First-principles data

- In2O3 (Pnma): r2SCAN meta-GGA formation energy -1.6 eV per atom; vs measured: In2O3 (Ia-3): formation enthalpy = -930.9 kJ/mol (298 K)
- monoclinic ordered CdI₁.₅Cl₁.₅ (C2), biaxially strained by +2% in the (001) plane: PET-OMAD-S (machine-learned potential) (remark: doubtful: it relaxed to a cell whose proportions differ from the given one's by over 8%) V/N 41 A^3/atom
- Sc4ZnCd3Sn4 (Imm2): DFT (PBEsol) D(E) averaged from about 0.4 eV below to about 0.4 eV above EF 0.468 states/eV per atom, largest normal-mode wavenumber at the simulation cell's Brillouin-zone center 213.8 cm-1
- cubic AuMoTi₂ (Fm3̄m): PBEsol+SOC D(E) averaged from about 0.2 eV below to about 0.2 eV above EF 0.902 states/eV per atom, average vF 3.013 10⁵ m/s